DFT results

[DFT-r2SCAN] rocksalt-TaC(001)/fcc-Cu(111) interface, layers listed bottom to top, 5:9 commensurate supercell, up to 1% strain, close-packed directions misaligned by 16° between successive crystals (remark: an idealized interface): net Bader charge on the lower TaC per unit interface area = 0.4 e/nm², top Cu net Bader charge per unit interface area = -0.4 e/nm²